First-principles data

| compound | space group | case | method | remark | result | lab value |
|---|---|---|---|---|---|---|
| yttrium hafnium tantalum oxide YHfTaO6 | P42nm | - | MACE-MPA-0+D3(BJ) (machine-learned potential) | without LO-TO splitting | top zone-centre optical mode 809 1/cm | - |
| strontium calcium cobalt germanide SrCaCo4Ge4 | Cmmm | - | PET-OMat-S (machine-learned potential) | - | E_f -0.44 eV atom⁻¹ | - |
| titanium silicide Ti3Si2 | P4/mbm | - | r²SCAN | - | atomic volume 15.1 Å³ per atom | - |
| NaRhSSe | R3m | - | PBEsol | - | lowest optical phonon frequency at Γ (imaginary shown as negative) 116.2 1/cm | - |
| TiMoRuPt | Pmmm | - | r2SCAN+SOC | - | E_f -0.43 eV atom⁻¹ | - |
| In3Al3NP5 | P3m1 | ε_[1-100] = +1.5%, uniaxial | PBEsol | without LO-TO splitting | top zone-centre optical mode 510 1/cm | - |
| Sr6AuN | C2/m | - | PET-MAD-S 1.6 (machine-learned potential) | - | E_f -0.43 eV atom⁻¹ | - |
| zirconium indium carbide Zr2InC | R3m | - | PBEsol | - | DOS within ~0.2 eV of EF 0.300 states/eV per atom; mean Fermi speed 5.387 10⁵ m/s | - |
| TiMoS3Se | P3m1 | ε_[11-20] = +2.25%, uniaxial | rVV10 | - | lowest optical phonon frequency at Γ (imaginary shown as negative) 25.20 1/cm | - |
| TlHfS2Cl | P21/m | -1.5% uniaxial strain along [010] | PET-OMAD-S (machine-learned potential) | - | E(ε) − E(0) 1.394 meV per atom; longitudinal stress in uniaxial tension (+) or compression (−) -1.181 GPa | - |
| calcium yttrium tin nitride CaY2SnN | P4/mmm | - | PBEsol | - | electron-phonon resistivity at 300 K 34.6 uOhm cm | - |
| Li2TlSbBr6 | R-3 | - | r²SCAN | doubtful | electron effective mass 0.65 mₑ | - |
| SrBiBS4 | C2/m | - | PBEsol | - | directional harmonic mean hole mass ⟨1/mh*⟩⁻¹ 0.579 mₑ | - |
| Pb3SnSeTe3 | P4/mmm | +2% biaxial strain in the (001) plane | r²SCAN | - | out-of-plane strain ε⊥ for the (001) orientation -0.176 % | - |
| Na2SeO4 | I-42m | - | r²SCAN | without LO-TO splitting | top zone-centre optical mode 870 1/cm | - |
| CsKAg2ZrS4 | P2 | - | PBEsol | - | atomic volume 26.9 Å³ per atom | - |
| zirconium tin nitride Zr2SnN | R-3m | - | RPA@r2SCAN | - | E_f -1.14 eV atom⁻¹ | - |
| zinc blende burnt lime | - | - | r²SCAN | - | static dielectric constant κ 6.7 | CaO (NaCl type, Fm-3m): static permittivity 12 |
| HfSeH2 | R-3m | -3% biaxial strain in the (0001) plane, other dimensions held | rVV10 | - | theoretical bandgap 0.46 eV | - |
| pyrite-type palladium dinitride | - | - | r²SCAN | - | unit cell dimension a 5.015 Å; mass density 7.081 g/cm3; mean NN distance 1.555 Å | - |
| BeCaSnSiP4 | I-4 | - | r²SCAN | - | atomic volume 22.2 Å³ per atom | - |
| Nb2PdNiZn2In2 | P-4m2 | - | MACE-MPA-0 (machine-learned potential) | doubtful: it relaxed to a cell whose proportions differ from the given one's by over 8% | second-order elastic constant C44 43.75 GPa; Voigt-Reuss-Hill Poisson ratio ν_VRH 0.351; vL (polycrystal) 4.366 km s⁻¹; vt (polycrystal) 2.091 km s⁻¹; Debye temperature from elastic constants 273.9 K | - |
| ScGaN2 | R-3m | at 5 GPa | M05-2X | - | theoretical minimum direct energy gap 7.386 eV | - |
| Al2NP | Pmn21 | +1.5% equibiaxial strain in (001) | PBEsol on HSE06 bands+SOC | - | μn (directional avg., T = 300 K) 540.9 cm² V⁻¹ s⁻¹; average electron mobility μe parallel to the strain plane at 300 K 577.6 cm² V⁻¹ s⁻¹; electron drift mobility at 300 K, perpendicular to the strain plane 467.3 cm² V⁻¹ s⁻¹; one-third of the trace of the hole mobility tensor at 300 K 95.38 cm² V⁻¹ s⁻¹; average μh in the strain plane at 300 K 110.4 cm² V⁻¹ s⁻¹; μp normal to the strained plane at 300 K 65.36 cm² V⁻¹ s⁻¹ | - |